Calculated properties

* BaSrCa2O2Se2 in P3m1: DFT-PBEsol volume 25.4 Å³/atom
* CdLa3O in Pm-3m: HSE12s volume 26.5 Å³/atom
* KScSe2 in R-3m, fixed KScS2 cell: DFT (r2SCAN) lowest optical phonon at the zone centre (negative if imaginary) 144.8 cm⁻¹, mean electronic relative permittivity 6.213, long-wavelength refractive index (mean over directions) 2.493, birefringence (extraordinary less ordinary index) -0.451
* SnSi7 in Cm, +0.8% biaxial strain in the (001) plane: hybrid DFT (HSE06) (remark: without LO-TO splitting) highest zone-center phonon 509 cm-1
* CoPdSn4 in P4/mmm: DFT (LDA) density of states within about 0.2 eV of the Fermi level 0.432 states/eV per atom
* AuPbAs in P3m1: hybrid DFT (HSE06) (remark: without LO-TO splitting) highest zone-center phonon 169 cm-1
* Y3AsTe2 in P-3m1, (0001)-plane biaxial strain: -0.75%: DFT (r2SCAN) (remark: without LO-TO splitting) highest zone-center phonon 210 cm-1
* PdNiF6 in R-3: mBEEF (remark: doubtful: it includes the strain energy of another functional's geometry) formation energy -1.83 eV/atom
* NbVPt2 in P4/mmm: hybrid DFT (HSE06) elastic Debye temperature 416.5 K
* Sc3CoAl3Si2 in P-62m: TM formation energy -0.77 eV/atom
* greenockite (cadmium sulfide), -2.25% strain applied along the [1-100] axis: DFT (r2SCAN) calculated band gap 1.57 eV [experiment: unstrained CdS (P63mc): band gap 2.4 eV (bulk)]
* Ca2PF in Pmmn, (001)-plane biaxial strain: +3%: DFT (r2SCAN) energy relative to the unstrained cell 12.30 meV/atom, mean in-plane stress, positive in tension 2.929 GPa